Simulation summary

β-quartz silicon dioxide, +2.4% biaxial strain parallel to (0001) / LDA / electron band mass: 0.70 m_e [expt.: SiO2 (amorphous): electron mass 0.5 m_e (film, tunnelling effective mass, thermally grown thin oxide, Fowler-Nordheim tunnelling)]
ordered Zr0.5Ti0.5O2 [P2/c], +1% biaxial strain parallel to (010) / HSE06 (remark: doubtful: it includes the strain energy of another functional's geometry) / strain energy per atom: 1.808 meV/atom
Ge1 Si3 Sn2 [I-4m2], under 1 GPa / PBE (remark: without LO-TO splitting) / highest Γ-point phonon frequency: 363 cm-1
C1 Mo1 N2 Zr2 [P3m1], under 6 GPa / PBE / cell length a: 3.201 Å / c-axis lattice parameter: 7.720 Å / D_calc: 7.717 g cm⁻³ / avg. NN distance rNN: 2.211 Å / average Mo-site bond length (6 nearest neighbors): 2.224 Å
WCo3PtNi3 [P-4m2], -2% uniaxial strain along [110] / r2SCAN / D(E) averaged from about 0.2 eV below to about 0.2 eV above EF: 0.820 states/eV per atom / electron spin polarization in an energy window around EF: -34.49 % / maximum site-projected spin moment: 1.620 μB / strain energy per atom: 4.205 meV/atom / uniaxial normal stress (compression negative): -5.296 GPa
GaAl4BN6 [P3m1] / r2SCAN / calculated min. direct gap: 3.996 eV
ZrGeSiO6 [P2], on the lattice of TiGeSiO6 / r2SCAN / electron band mass: 0.60 m_e
S2 Sn1 Zn1 [R3m], +1.2% biaxial strain parallel to (0001) / LDA / strain energy per atom: 2.312 meV/atom / ⟨σ∥⟩ (tension positive): 1.374 GPa
In3GaSe4 [P3m1], -1% uniaxial strain along [11-20] / LDA (remark: doubtful: the gap is so narrow that the bands may be inverted) / direction-averaged hole mass mh (harmonic mean): 0.081 m_e
Cd2 Pb1 Te3 [P3m1] / PET-OMat-S (machine-learned potential) / mean atomic volume: 40.1 Å³/atom
Co1 F9 K3 Zn2 [C2/m] / PBE+U / E_form: -2.78 eV per atom
Bi1 Na1 Se1 Te1 [P3m1] / GW (G0W0@PBE) / calculated energy gap: 1.14 eV